## nitrogen substituting for oxygen in amorphous InGaZnO$_4$, O site originally coordinated by Ga (1.89 Å), Zn (2.02 Å) and In (2.18 Å)
DD-PBE0 results
remark: a learned potential made the glass; not checked against measurements, and a related check on crystals missed; a single hole may be bound too weakly; one site in one model
transition level below conduction band (+1/0): 1.76 eV
transition level below conduction band (0/-1): 1.27 eV
transition level above valence band (+1/0): 1.67 eV
transition level above valence band (0/-1): 2.16 eV

## interstitial H in amorphous In-Ga-Zn oxide (In:Ga:Zn = 1:3:6), 154-atom sample no. 5
r2SCAN results
remark: a learned potential made the glass; not checked against measurements; the RPA puts such levels lower in energy
transition level below conduction band (+1/-1, between each charge's most stable site, counting only the hydride at -1): -0.88 eV
transition level below conduction band (+1/-1, between each charge's most stable site): -0.82 eV

## interstitial O in a non-crystalline In-Ga-Zn mixed oxide (In:Ga:Zn = 1:4:1 by moles of metal), site-averaged value
HSE06 results
remark: a learned potential made the glass; not checked against measurements, and a related check on crystals missed; the RPA puts such levels lower in energy
transition level below conduction band (0/-2): 1.28 eV

## an interstitial O2 molecule in amorphous In-Ga-Zn oxide (In:Ga:Zn = 3:2:1), at a site beside a void where it rests at charge 0 as a triplet O2 molecule, with O bonded to no metal, and O bonded to In at 2.58 Å
HSE06 (relaxed in HSE06) results
remark: a learned potential made the glass; not checked against measurements, and a related check on crystals missed; one site in one model
transition level below conduction band (0/-2): 0.51 eV
transition level below conduction band (0/-1): 0.71 eV
transition level below conduction band (-1/-2): 0.32 eV

## a-InGaZnO (In:Ga:Zn = 10:1:1) with one O atom replaced by N, O site originally coordinated by four In atoms at 2.11, 2.18, 2.20 and 2.44 Å
HISS results
remark: a learned potential made the glass; not checked against measurements, and a related check on crystals missed; one site in one model
transition level below conduction band (+1/-1): 0.50 eV
transition level above valence band (+1/-1): 2.35 eV

## H at an interstitial site in amorphous In-Ga oxide (In:Ga = 3:1 at. ratio), structure 4, 180 atoms per cell
HSE06 results
remark: a learned potential made the glass; not checked against measurements; the RPA puts such levels lower in energy
transition level below conduction band (+1/-1, between each charge's most stable site, counting only the hydride at -1): -1.10 eV

## a-InGaZnO (In:Ga:Zn = 4:2:3) with one O atom replaced by N, O site originally coordinated by Ga (1.85 Å), Zn (1.87 Å) and In (2.14 Å)
HSE06 results
remark: a learned potential made the glass; not checked against measurements, and a related check on crystals missed; the RPA puts such levels lower in energy; one site in one model
transition level below conduction band (+1/-1): 0.71 eV

## O at an interstitial site in amorphous In-Ga oxide (In:Ga = 2:1 at. ratio), site with a peroxo group for q = 0, binding Ga (1.86 Å) and In (2.17 Å) through one O, and two In (2.22, 2.52 Å) through the other
DD-PBE0 results
remark: a learned potential made the glass; not checked against measurements, and a related check on crystals missed; one site in one model; includes a lasting rearrangement of the glass
transition level below conduction band (0/-2): 1.32 eV
transition level above valence band (0/-2): 1.78 eV

## F_O in amorphous Ga-Zn oxide (Ga:Zn = 1:5), where the host O had one 1.81 Å bond to Ga and two bonds to Zn of 1.86 and 1.92 Å
HISS results
remark: a learned potential made the glass; not checked against measurements; one site in one model; the ion has left its site, so it's more like an interstitial near a neutral vacancy
transition level below conduction band (+1/-1): -0.10 eV

## an interstitial O2 molecule in amorphous In-Ga-Zn oxide (In:Ga:Zn = 2:1:1), at a site beside a void where it rests at charge 0 as a triplet O2 molecule, with O bonded to In at 2.54 Å, In at 2.57 Å, and O bonded to no metal
HSE06 results
remark: a learned potential made the glass; not checked against measurements, and a related check on crystals missed; one site in one model; includes a lasting rearrangement of the glass
transition level below conduction band (0/-2): 0.83 eV
transition level below conduction band (-1/-2): 0.72 eV

## a-InGaZnO (In:Ga:Zn = 2:1:3) with one O atom replaced by N, O site, d(O–Zn) = 1.98, 2.08 Å and d(O–In) = 2.17, 2.22 Å in the pristine structure
DD-PBE0 results
remark: a learned potential made the glass; not checked against measurements, and a related check on crystals missed; one site in one model
transition level below conduction band (+1/-1): 1.16 eV
transition level above valence band (+1/-1): 1.87 eV

## N_O in amorphous In-Zn oxide (In:Zn = 1:3), parent site O, CN = 4: Zn (2.02 Å), In (2.11, 2.11, 2.45 Å)
HISS results
remark: a learned potential made the glass; not checked against measurements, and a related check on crystals missed; a single hole may be bound too weakly; one site in one model
transition level below conduction band (+1/0): 1.28 eV
transition level below conduction band (0/-1): 0.64 eV
transition level above valence band (+1/0): 1.69 eV
transition level above valence band (0/-1): 2.33 eV

## N_O in amorphous In-Ga oxide (In:Ga = 1:1), O site, d(O–Ga) = 1.98, 2.04 Å and d(O–In) = 2.16, 2.54 Å in the pristine structure
r2SCAN results
remark: a learned potential made the glass; not checked against measurements, and a related check on crystals missed; the RPA puts such levels lower in energy; one site in one model
transition level below conduction band (+1/-1): 0.63 eV

## interstitial H in amorphous In-Zn oxide (In:Zn = 1:2), mean over sites
HSE06 results
remark: a learned potential made the glass; not checked against measurements; the RPA puts such levels lower in energy; some of its traps are shallow in r2SCAN, and may ionise in a larger cell
transition level below conduction band (+1/-1): -0.95 eV
transition level below conduction band (+1/-1, after any downhill hop at each charge): -0.95 eV
transition level below conduction band (+1/-1, counting only the hydride at -1): -1.13 eV

## F_O in amorphous In-Ga oxide (In:Ga = 1:5), 6-site mean, nearest neighbours of the replaced O: 1 In, 2 Ga
HSE06 results
remark: a learned potential made the glass; not checked against measurements; some of its traps are shallow in r2SCAN, and may ionise in a larger cell
transition level below conduction band (+1/-1): -0.29 eV

## interstitial H in a non-crystalline In-Ga-Zn mixed oxide (In:Ga:Zn = 5:1:6 by moles of metal), structure 7, 162 atoms per cell
HSE06 (relaxed in HSE06) results
remark: a learned potential made the glass; not checked against measurements; the RPA puts such levels lower in energy
transition level below conduction band (+1/-1, between each charge's most stable site, counting only the hydride at -1): -1.03 eV
transition level below conduction band (+1/-1, between each charge's most stable site): -0.55 eV

## Zn_BV_N in an unsupported honeycomb BN monolayer (h-BN)
HSE06 results
remark: the conduction band edge is a weakly bound state; such values missed their lab check
transition level below conduction band (+1/0): 6.15 eV
transition level below conduction band (0/-1): 0.85 eV

## interstitial O in a non-crystalline In-Ga-Zn mixed oxide (In:Ga:Zn = 5:1:3 by moles of metal), at a site where it rests at charge 0 as a peroxide ion, with O bonded to Ga at 2.03 Å, Zn at 2.14 Å, In at 2.37 Å, and O bonded to Zn at 2.13 Å, Zn at 2.21 Å, In at 2.31 Å
HISS results
remark: a learned potential made the glass; not checked against measurements, and a related check on crystals missed; a single hole may be bound too weakly; one site in one model
transition level below conduction band (0/-1): 0.76 eV
transition level below conduction band (-1/-2): 1.28 eV
transition level above valence band (0/-1): 2.29 eV
transition level above valence band (-1/-2): 1.77 eV

## (O$_2$)_i in a-GaZnO (Ga:Zn = 1:1), adjacent to a void, where the charge 0 state is a triplet O$_2$ molecule with no metal bound to either O
HSE06 results
remark: a learned potential made the glass; not checked against measurements, and a related check on crystals missed; one site in one model
transition level below conduction band (0/-1): 0.69 eV

## N_O in amorphous In-Zn oxide (In:Zn = 1:5), site-averaged value
HSE06 results
remark: a learned potential made the glass; not checked against measurements, and a related check on crystals missed; a single hole may be bound too weakly
transition level below conduction band (+1/0): 0.41 eV
transition level below conduction band (0/-1): 0.71 eV
transition level above valence band (+1/0): 1.64 eV
transition level above valence band (0/-1): 1.35 eV

## a-InGaZnO (In:Ga:Zn = 1:1:2) with one O atom replaced by Cl, original local environment of the O site: 2 Zn at 1.98 and 2.13 Å, 2 In at 2.11 and 2.21 Å
DD-PBE0 results
remark: a learned potential made the glass; not checked against measurements; one site in one model
transition level below conduction band (+1/-1): -1.04 eV

## F_O in amorphous In-Ga oxide (In:Ga = 1:2), at an O site originally bonded to Ga at 1.79 Å, Ga at 1.83 Å
DD-PBE0 results
remark: a learned potential made the glass; not checked against measurements; one site in one model
transition level below conduction band (+1/-1): 0.44 eV

## N on O's site in amorphous In-Ga-Zn oxide (In:Ga:Zn = 3:1:1), at an O site originally bonded to Ga at 1.86 Å, Zn at 2.06 Å, In at 2.34 Å, In at 2.48 Å
r2SCAN results
remark: a learned potential made the glass; not checked against measurements, and a related check on crystals missed; the RPA puts such levels lower in energy; one site in one model
transition level below conduction band (+1/-1): 0.14 eV

## self-trapped holes (a peroxide at charge +2) in amorphous Ga2O3, on atoms within a few Å of an O site at the top of the valence band, originally bonded to Ga at 1.81 Å, Ga at 1.90 Å, Ga at 1.94 Å
HSE06 results
remark: a learned potential made the glass; not checked against measurements, and a related check on crystals missed; one site in one model; includes a lasting rearrangement of the glass
transition level below conduction band (+2/0): 2.67 eV
transition level above valence band (+2/0): 1.00 eV